First-principles data

1. amorphous InGaZnO4, O atom (bonded to 3 In and 1 Ga at 2.04 to 2.17 Å), defect-free, quenched sample 6: LAK on r2SCAN geometries (remark: such values missed their lab check; a learned potential made the glass) C_Q (e²qQ/h) of ¹⁷O 1.87 MHz